Computed values

At the r2SCAN level, Ca4Mg3H14 [P-62m, no. 189] shows a maximum longitudinal piezoelectric stress coefficient of 0.58 C m⁻², a maximum longitudinal piezoelectric strain coefficient of 8.5 pC/N, a max. piezo charge constant d (shear mode) of 16.9 pC/N, an absolute value of the hydrostatic piezoelectric charge coefficient of 0.0 pC/N, a largest longitudinal piezoelectric voltage constant of 62.5 mV m/N and a largest electromechanical coupling k_t² of 2.8 %.
According to r2SCAN+rVV10 and r2SCAN, BaP [P-62m, no. 189] has a maximum longitudinal piezoelectric stress coefficient of 0.11 C m⁻², a maximum longitudinal piezoelectric strain coefficient of 3.6 pC/N, a max. piezo charge constant d (shear mode) of 7.2 pC/N, an absolute value of the hydrostatic piezoelectric charge coefficient of 0.0 pC/N, a largest longitudinal piezoelectric voltage constant of 36.2 mV m/N and a largest electromechanical coupling k_t² of 0.2 %.
According to r2SCAN, ordered Cd0.2Zn0.8Se [R3m, no. 160] has a maximum longitudinal piezoelectric stress coefficient of 0.05 C m⁻², a maximum longitudinal piezoelectric strain coefficient of 0.8 pC/N, a max. piezo charge constant d (shear mode) of 1.7 pC/N, an absolute value of the hydrostatic piezoelectric charge coefficient of 0.1 pC/N, a largest longitudinal piezoelectric voltage constant of 8.9 mV m/N and a largest electromechanical coupling k_t² of 0.0 %.
According to r2SCAN, Hf3GeO8 [I-42m, no. 121] has a maximum longitudinal piezoelectric stress coefficient of 2.35 C m⁻², a maximum longitudinal piezoelectric strain coefficient of 65.0 pC/N, a max. piezo charge constant d (shear mode) of 165 pC/N, an absolute value of the hydrostatic piezoelectric charge coefficient of 0.0 pC/N, a largest longitudinal piezoelectric voltage constant of 149 mV m/N and a largest electromechanical coupling k_t² of 8.9 %.
At the r2SCAN+rVV10 and r2SCAN level, BaSrZnP2 [Cmc21] shows a maximum longitudinal piezoelectric stress coefficient of 1.37 C m⁻², a maximum longitudinal piezoelectric strain coefficient of 45.9 pC/N, a max. piezo charge constant d (shear mode) of 61.2 pC/N, an absolute value of the hydrostatic piezoelectric charge coefficient of 12.5 pC/N, a largest longitudinal piezoelectric voltage constant of 183 mV m/N and a largest electromechanical coupling k_t² of 16.5 %.
According to r2SCAN+rVV10 and r2SCAN, ordered W0.875Mo0.125Se2 [P-6m2, no. 187] has a maximum longitudinal piezoelectric stress coefficient of 0.02 C m⁻², a maximum longitudinal piezoelectric strain coefficient of 0.1 pC/N, a max. piezo charge constant d (shear mode) of 0.3 pC/N, an absolute value of the hydrostatic piezoelectric charge coefficient of 0.0 pC/N, a largest longitudinal piezoelectric voltage constant of 1.0 mV m/N and a largest electromechanical coupling k_t² of 0.0 %.
According to r2SCAN, Ca5NbN5 [Cm] has a maximum longitudinal piezoelectric stress coefficient of 0.57 C m⁻², a maximum longitudinal piezoelectric strain coefficient of 7.0 pC/N, a max. piezo charge constant d (shear mode) of 10.9 pC/N, an absolute value of the hydrostatic piezoelectric charge coefficient of 1.3 pC/N, a largest longitudinal piezoelectric voltage constant of 48.0 mV m/N and a largest electromechanical coupling k_t² of 1.6 %.
According to r2SCAN, CaInGaF6 [P312, no. 149] has a maximum longitudinal piezoelectric stress coefficient of 0.62 C m⁻², a maximum longitudinal piezoelectric strain coefficient of 44.6 pC/N, a max. piezo charge constant d (shear mode) of 92.1 pC/N, an absolute value of the hydrostatic piezoelectric charge coefficient of 0.0 pC/N, a largest longitudinal piezoelectric voltage constant of 298 mV m/N and a largest electromechanical coupling k_t² of 5.6 %.
According to r2SCAN, Ba2Ag2TeSF2 [P4mm, no. 99] has a maximum longitudinal piezoelectric stress coefficient of 0.05 C m⁻², a maximum longitudinal piezoelectric strain coefficient of 1.0 pC/N, a max. piezo charge constant d (shear mode) of 2.6 pC/N, an absolute value of the hydrostatic piezoelectric charge coefficient of 0.1 pC/N, a largest longitudinal piezoelectric voltage constant of 7.8 mV m/N and a largest electromechanical coupling k_t² of 0.0 %.
At the r2SCAN level, CdBeS2 [Pna21, no. 33] shows a maximum longitudinal piezoelectric stress coefficient of 0.25 C m⁻², a maximum longitudinal piezoelectric strain coefficient of 2.9 pC/N, a max. piezo charge constant d (shear mode) of 6.3 pC/N, an absolute value of the hydrostatic piezoelectric charge coefficient of 0.7 pC/N, a largest longitudinal piezoelectric voltage constant of 35.5 mV m/N and a largest electromechanical coupling k_t² of 0.5 %.
At the r2SCAN level, neodymium oxytungstate [P212121, no. 19] shows a maximum longitudinal piezoelectric stress coefficient of 0.20 C m⁻², a maximum longitudinal piezoelectric strain coefficient of 1.8 pC/N, a max. piezo charge constant d (shear mode) of 11.2 pC/N, an absolute value of the hydrostatic piezoelectric charge coefficient of 0.0 pC/N, a largest longitudinal piezoelectric voltage constant of 11.0 mV m/N and a largest electromechanical coupling k_t² of 0.1 %.
At the r2SCAN level, Cu3NbSe3S [R3m, no. 160] shows a maximum longitudinal piezoelectric stress coefficient of 0.16 C m⁻², a maximum longitudinal piezoelectric strain coefficient of 3.8 pC/N, a max. piezo charge constant d (shear mode) of 5.8 pC/N, an absolute value of the hydrostatic piezoelectric charge coefficient of 0.6 pC/N, a largest longitudinal piezoelectric voltage constant of 60.7 mV m/N and a largest electromechanical coupling k_t² of 0.7 %.
According to r2SCAN, BaGaSnH [P3m1, no. 156] has a maximum longitudinal piezoelectric stress coefficient of 0.46 C m⁻², a maximum longitudinal piezoelectric strain coefficient of 11.1 pC/N, a max. piezo charge constant d (shear mode) of 11.1 pC/N, an absolute value of the hydrostatic piezoelectric charge coefficient of 3.5 pC/N, a largest longitudinal piezoelectric voltage constant of 74.6 mV m/N and a largest electromechanical coupling k_t² of 2.6 %.
At the r2SCAN+U+rVV10 level, MnSn4Te5 [I4, no. 79] shows a maximum longitudinal piezoelectric stress coefficient of 0.00 C m⁻², a maximum longitudinal piezoelectric strain coefficient of 0.0 pC/N, a max. piezo charge constant d (shear mode) of 0.0 pC/N, an absolute value of the hydrostatic piezoelectric charge coefficient of 0.0 pC/N, a largest longitudinal piezoelectric voltage constant of 0.0 mV m/N and a largest electromechanical coupling k_t² of 0.0 %.
According to r2SCAN+U and PBEsol+U, Bi12MnO20 [C2] has a maximum longitudinal piezoelectric stress coefficient of 1.32 C m⁻², a maximum longitudinal piezoelectric strain coefficient of 26.4 pC/N, a max. piezo charge constant d (shear mode) of 48.7 pC/N, an absolute value of the hydrostatic piezoelectric charge coefficient of 10.4 pC/N, a largest longitudinal piezoelectric voltage constant of 66.0 mV m/N and a largest electromechanical coupling k_t² of 5.6 %.
According to r2SCAN, CdBeO2 [I-42d] has a maximum longitudinal piezoelectric stress coefficient of 1.02 C m⁻², a maximum longitudinal piezoelectric strain coefficient of 6.5 pC/N, a max. piezo charge constant d (shear mode) of 20.6 pC/N, an absolute value of the hydrostatic piezoelectric charge coefficient of 0.0 pC/N, a largest longitudinal piezoelectric voltage constant of 59.3 mV m/N and a largest electromechanical coupling k_t² of 3.6 %.
At the r2SCAN+rVV10 and r2SCAN level, TlNb2PS10 [Pc, no. 7] shows a maximum longitudinal piezoelectric stress coefficient of 0.30 C m⁻², a maximum longitudinal piezoelectric strain coefficient of 9.4 pC/N, a max. piezo charge constant d (shear mode) of 14.6 pC/N, an absolute value of the hydrostatic piezoelectric charge coefficient of 6.7 pC/N, a largest longitudinal piezoelectric voltage constant of 88.1 mV m/N and a largest electromechanical coupling k_t² of 2.2 %.
According to PBEsol+U, FePdTeO6 [P42nm, no. 102] has a maximum longitudinal piezoelectric stress coefficient of 0.48 C m⁻², a maximum longitudinal piezoelectric strain coefficient of 4.5 pC/N, a max. piezo charge constant d (shear mode) of 6.7 pC/N, an absolute value of the hydrostatic piezoelectric charge coefficient of 2.1 pC/N, a largest longitudinal piezoelectric voltage constant of 25.2 mV m/N and a largest electromechanical coupling k_t² of 0.4 %.
According to r2SCAN, CsLi(NH2)2 [P6222, no. 180] has a maximum longitudinal piezoelectric stress coefficient of 0.00 C m⁻², a maximum longitudinal piezoelectric strain coefficient of 0.0 pC/N, an absolute value of the hydrostatic piezoelectric charge coefficient of 0.0 pC/N, a largest longitudinal piezoelectric voltage constant of 0.0 mV m/N, a largest electromechanical coupling k_t² of 0.0 % and a highest e_31,f under substrate clamping of 0.34 C m⁻².
According to r2SCAN+rVV10 and r2SCAN, tungsten oxytetrafluoride [I4, no. 79] has a maximum longitudinal piezoelectric stress coefficient of 2.19 C m⁻², a maximum longitudinal piezoelectric strain coefficient of 18.4 pC/N, a max. piezo charge constant d (shear mode) of 20.8 pC/N, an absolute value of the hydrostatic piezoelectric charge coefficient of 3.4 pC/N, a largest longitudinal piezoelectric voltage constant of 202 mV m/N and a largest electromechanical coupling k_t² of 42.8 %.
At the r2SCAN level, SrCa2WO6 [R3, no. 146] shows a maximum longitudinal piezoelectric stress coefficient of 0.86 C m⁻², a maximum longitudinal piezoelectric strain coefficient of 6.9 pC/N, a max. piezo charge constant d (shear mode) of 12.5 pC/N, an absolute value of the hydrostatic piezoelectric charge coefficient of 5.3 pC/N, a largest longitudinal piezoelectric voltage constant of 50.5 mV m/N and a largest electromechanical coupling k_t² of 3.2 %.
According to r2SCAN+rVV10 and r2SCAN, MgGaAlTe3Se [P1, no. 1] has a maximum longitudinal piezoelectric stress coefficient of 0.15 C m⁻², a maximum longitudinal piezoelectric strain coefficient of 3.2 pC/N, a max. piezo charge constant d (shear mode) of 6.1 pC/N, an absolute value of the hydrostatic piezoelectric charge coefficient of 0.3 pC/N, a largest longitudinal piezoelectric voltage constant of 39.2 mV m/N and a largest electromechanical coupling k_t² of 0.4 %.
According to r2SCAN, Ge3Sb4O12 [I-43d] has a maximum longitudinal piezoelectric stress coefficient of 0.09 C m⁻², a maximum longitudinal piezoelectric strain coefficient of 1.1 pC/N, a max. piezo charge constant d (shear mode) of 1.9 pC/N, an absolute value of the hydrostatic piezoelectric charge coefficient of 0.0 pC/N, a largest longitudinal piezoelectric voltage constant of 11.7 mV m/N and a largest electromechanical coupling k_t² of 0.1 %.
At the r2SCAN level, Cs2CdV2O6Cl2 [Cm, no. 8] shows a maximum longitudinal piezoelectric stress coefficient of 0.68 C m⁻², a maximum longitudinal piezoelectric strain coefficient of 25.2 pC/N, a max. piezo charge constant d (shear mode) of 28.7 pC/N, an absolute value of the hydrostatic piezoelectric charge coefficient of 22.3 pC/N, a largest longitudinal piezoelectric voltage constant of 258 mV m/N and a largest electromechanical coupling k_t² of 16.0 %.